* B2 TiCo (Pm-3m), sheared by +2.25% between the [001] and [110] axes: r2SCAN (remark: without LO-TO splitting) highest zone-center phonon 250 cm-1
* yavapaiite-type SrGeP2O8 (C2/m), +0.5% axial strain in the [010] direction: HSE06 theoretical smallest direct gap 6.606 eV
* Ag-Au-In compound AgAu5In (Cm): r2SCAN density 15.93 g/cm³, mean distance to the nearest neighbour 2.902 Å, lattice constant a 9.406 Å, lattice constant b 4.087 Å, lattice constant c 6.600 Å, β of the conventional cell 97.24 °
* Pt3Pd3Ag3In2Ga (Cmm2): PBEsol density of states within about 0.4 eV of the Fermi level 0.292 states/eV per atom